DFT results

HSE06 gives the (11-20) surface of EuAuAs (P63/mmc) (4.4 Å film) a total magnetic moment per atom of 2.33 μB per atom.
HSE06 predicts that a (110)-oriented TaCoAl2 surface (P4/mmm) (10.0 Å slab) (remark: doubtful) has a total magnetic moment per atom of 0.30 μB per atom.
HSE06 gives a (100)-oriented CaCoMnGe2 surface (I-4m2) (5.9 Å slab) a total magnetic moment per atom of 1.03 μB per atom.
r2SCAN gives a (10-10)-oriented RuCo3 surface (P-3m1) (8.9 Å slab) a total magnetic moment per atom of 1.40 μB per atom.
HSEsol gives a (001)-oriented WCo8 surface (I4/mmm) (7.0 Å slab) a total magnetic moment per atom of 1.46 μB per atom.
PBEsol gives a (10-10)-oriented FeCo3Pd2 surface (P-3m1) (9.1 Å slab) a total magnetic moment per atom of 1.45 μB per atom.
HSE06 gives a (100)-oriented Fe5O8 surface (C2/m) (9.5 Å slab) (remark: doubtful: the run may have ended in a false, metastable or unconverged electronic or spin state) a total magnetic moment per atom of 1.08 μB per atom.
PBEsol+SOC predicts that rubidium manganese trichloride (P4/mbm) (remark: not the ground state) has a total magnetic moment per atom of 1.00 μB per atom.
LDA predicts that a (100)-oriented MnNiCu2 surface (I4/mmm) (5.3 Å slab) has a total magnetic moment per atom of 1.05 μB per atom.
r2SCAN+D3(BJ) predicts that a (010)-oriented BaMo2F8 surface (Immm) (8.3 Å slab) (remark: not the ground state) has a total magnetic moment per atom of 0.55 μB per atom.
LDA gives CrCo5Al4 (P4/mmm) a total magnetic moment per atom of 0.00 μB per atom.
PBEsol predicts that a (010) film of ScTiGe4 (about 9 Å thick (on the ordered crystal's own axes), with La for the outermost Sc) has a total magnetic moment per atom of 0.01 μB per atom.
PBEsol+SOC predicts that ferropseudobrookite (iron dititanate) has a total magnetic moment per atom of 0.50 μB per atom.
r2SCAN predicts that MnWFeB2 (Cmmm) has a total magnetic moment per atom of 0.81 μB per atom.
WC gives a film, in (0001) orientation, of VSn2 (approximately 7 Å thick, with Ge on the outermost Sn sites) a total magnetic moment per atom of 0.71 μB per atom.
HSE06+D3(BJ) gives titanium trichloride (C2/c) a total magnetic moment per atom of 0.25 μB per atom.
HISS predicts that a (110)-oriented Heusler TaCo2Al surface (8.3 Å slab) has a total magnetic moment per atom of 0.52 μB per atom.
LDA gives a film, in (100) orientation, of VRh8 (approx. thickness: 8 Å, orientation: {110} (parent cubic basis), substitution: Ni for outermost Rh) a total magnetic moment per atom of 0.01 μB per atom.
LDA+U gives a (11-20)-oriented SrPuO4 surface (R-3m) (5.8 Å slab) a total magnetic moment per atom of 0.38 μB per atom.
mBEEF predicts that MnNiCo6B4 (Amm2) has a total magnetic moment per atom of 0.90 μB per atom.
r2SCAN+rVV10 predicts that the (110) surface of Fe3Co3Ni (I4mm) (8.7 Å film) has a total magnetic moment per atom of 2.14 μB per atom.
GAM gives a (010)-oriented VTaO4 surface (P2_1/c) (7.0 Å slab) a total magnetic moment per atom of 0.33 μB per atom.
HISS gives a (10-11)-oriented Fe2Sb3 surface (R-3c) (10.4 Å slab) a total magnetic moment per atom of 0.96 μB per atom.
HSE06 predicts that FePtNi2 (I-4m2) has a total magnetic moment per atom of 1.38 μB per atom.